First-principles data

compound & space group & case & theory & remark & defect formation energy [eV] \\
\hline
Hf$_{6}$In$_{2}$Ru & P$\bar{6}$2m & Ru$_{Hf}^{0}$ (13-fold site), 27-atom cell, from the pure elements & HSE06 & doubtful: it includes the strain energy of another functional's geometry & 0.19 \\
N$_{3}$ZnZr$_{4}$ & P6$_{3}$/mmc & Zn$_{i}^{0}$, 48-atom cell, from the pure elements & GAM & doubtful: it includes the strain energy of another functional's geometry & -0.58 \\
AgBa$_{3}$O$_{9}$Sb$_{2}$ & P$\bar{3}$m1 & H$_{i}^{0}$, 45-atom cell, from the pure elements & PBEsol & doubtful: a missing or small moment may come from starting with too little spin, or none & -1.04 \\
MgRuFeP2 & I-4m2 & neutral Fe-on-Mg antisite, 25-atom cell, from the pure elements & r²SCAN & doubtful & 1.74 \\
Co$_{9}$Hf$_{2}$Zr & C2/m & V$_{Co}^{0}$ (site 3 of 3), 36-atom cell, from the pure elements & PBEsol & - & 1.97 \\
MgNY$_{3}$ & Pm$\bar{3}$m & V$_{N}^{0}$, 40-atom cell, from the pure elements & vdW-DF3-opt2 & doubtful: it includes the strain energy of another functional's geometry & 4.19 \\
ordered Hg$_{0.375}$Zn$_{0.625}$S$_{0.5}$Se$_{0.5}$ & Pm & V$_{Se}^{0}$ (site 2 of 4), 32-atom cell, from the pure elements & PBEsol & - & 1.73 \\
Si$_{2}$VZr$_{2}$ & P4/mbm & Vac$_{Zr}^{0}$, 30-atom cell, from the pure elements & PBEsol & - & 4.59 \\
Rh3IrGe4 & Pm & neutral C interstitial, 32-atom cell, from the pure elements & PBEsol & - & 2.07 \\
Sr2PtNi3Sb4 & P-4m2 & neutral Sb vacancy (site 2 of 3), 30-atom cell, from the pure elements & MACE-MPA-0 (machine-learned potential) & - & 1.50 \\
CuTi$_{3}$ & P4/mmm & V$_{Ti}^{0}$ (next to 4 Cu and 8 Ti), 32-atom cell, Cu-rich & r2SCAN+rVV10 & - & 2.44 \\
GeSi$_{13}$ & P1 & Ge$_{Si}^{0}$ (site 4 of 7), 42-atom cell, Ge-rich & MACE-MPA-0 (machine-learned potential) & - & 0.05 \\